First-principles data

Calculations on CdZn$_2$In$_2$O$_6$ (R3m, rhombohedral) (+1.6% biaxial (11-20) strain at constant perpendicular cell length) with SevenNet-l3i5 (machine-learned potential) yield a strain-induced change in total energy of 5.848 meV/atom and an average in-plane stress (σ$_{xx}$ + σ$_{yy}$)/2 (tensile > 0) of 4.037 GPa.
With DFT (PBE), we obtain for α-CaF$_2$ (same cell size and shape as CdF$_2$) a lowest optical-branch frequency at the BZ center (negative for an imaginary mode) of 236.7 1/cm, an ε$_∞$ (isotropic average) of 2.263, an orientationally averaged refractive index in the long-wavelength limit of 1.504 and an optical birefringence (extraordinary minus ordinary) of 0.000. Measurements on CaF2 (Fm-3m) find a size of the birefringence of 0.0025 (evaporated film, from columnar microstructure, optic axis normal to film). Measurements on unstrained CaF2 (fluorite, Fm-3m) find an electronic permittivity of 2.06 (above 10^12 Hz) and a refractive index of 1.434 (visible light).
Calculations on PdNiGeSi (Pmn2$_1$, orthorhombic) with WC yield a density of states N(E) averaged over approximately E$_F$ ± 0.2 eV of 0.263 states/eV per atom.
Calculations on HfPtSe$_4$ (P-3m1, trigonal) with DFT (PBE) yield a density of states N(E) averaged over approximately E$_F$ ± 0.2 eV of 0.095 states/eV per atom.